Calculated properties

MgGaH₅ [Pnma, orthorhombic]
functional: DFT (r2SCAN)
bulk modulus B_0: 16 GPa

UFeSi [Pnma, orthorhombic]
functional: DFT (r2SCAN)
bulk modulus B_0: 88 GPa

Pb [Fm-3m]
functional: DFT (r2SCAN)
bulk modulus B_0: 44 GPa
measured: bulk modulus = 44 GPa (approximate value)

L12 GdAl₃
functional: DFT (r2SCAN)
bulk modulus B_0: 80 GPa

Sm₃InN [Pm3̄m, cubic]
functional: DFT (r2SCAN)
bulk modulus B_0: 86 GPa

HfTaGe [Pnma, orthorhombic]
functional: r²SCAN+rVV10
bulk modulus B_0: 176 GPa

K3BiSe3 [P213]
functional: r²SCAN+rVV10
bulk modulus B_0: 17 GPa

LiTaF6 [R-3]
functional: r²SCAN+rVV10
bulk modulus B_0: 22 GPa

Ca₂VO₃ [P3̄m1, trigonal]
functional: r²SCAN+U+rVV10
bulk modulus B_0: 141 GPa

AcTiO₃ [Pm3̄m, cubic]
functional: DFT (r2SCAN)
bulk modulus B_0: 184 GPa

Li2Mg [C2/m]
functional: r²SCAN+rVV10
bulk modulus B_0: 21 GPa

K₃Au₅In [Imma, orthorhombic]
functional: DFT (r2SCAN)
bulk modulus B_0: 46 GPa

Ba5Al2Sb6 [Pbam]
functional: r²SCAN+rVV10
bulk modulus B_0: 35 GPa

Gd2Mo3O12 [C2/c]
functional: DFT (r2SCAN)
bulk modulus B_0: 76 GPa

MgTaIr₂ [I4/mmm, tetragonal]
functional: DFT (r2SCAN)
bulk modulus B_0: 241 GPa

PtC₂O₄N₃H₈Cl₂ [P1̄, triclinic]
functional: r²SCAN+rVV10
bulk modulus B_0: 13 GPa